DFT results

Within r²SCAN, an O atom (bonded to 3 In and 1 Zn; 3.43 Å from the defect) at an O vacancy (charge +2; the missing O was bonded to 1 In and 2 Ga; nearest metals Ga at 2.2 Å, In at 2.5 Å, Ga at 2.7 Å, Ga at 3.2 Å and In at 3.7 Å) in amorphous InGaZnO4 quenched at 3 K/ps (remark: not checked against measurements; a learned potential made the glass; includes a lasting rearrangement of the glass; without the cell's charged background, about 0.2 eV higher per unit of positive charge; with the core hole its sign may differ) is found to have an initial-state O 1s binding energy relative to the average for oxygen in the defect-free film of 0.31 eV and an initial-state chemical shift of the O 1s XPS binding energy from the same atom's defect-free value of 0.15 eV.
Within HSE06-D3//r2SCAN+rVV10, HfCp(NMe2)3 adsorbed on amorphous SiO2 with 4.1 Si-CH3 per nm² (coverage 0.69 per nm², intact) (remark: not checked against measurements; one small patch, and a learned potential made the glass) is found to have an E_ads (negative for stable adsorption) of -0.89 eV.